Within r²SCAN+rVV10, an M-phase (P21/c) ZrO₂ (001) film with 6 layers of metal ions and vacuum on both sides (2×1 cell with bare faces: 1 Ce substituted for Zr, 54 Å² cell, dopant layer = outermost cation layer) (remark: not checked against measurements) is found to have an avg. effective CN of Ce of 4.6, a mean Ce–ligand bond length of 2.183 Å, an avg. Ce partial charge (Bader) of 2.36 e and an average bond vector change in regions remote from the dopants of 0.01 Å.